Simulation summary

crystal; case; functional; remark; reaction energy per additional molecule on increasing the coverage from 2 to 2.6 nm⁻² [eV]
bare (110) face of molybdenum; inhibitor layer of N,N-dimethylaniline (bound by PhNMe2 → C8H10N* + ½ H2), 1.54 nm² supercell; RPBE//r2SCAN+rVV10; "r2SCAN+rVV10 missed its lab check on layers' densities and losses; its electronic state is in doubt"; 2.63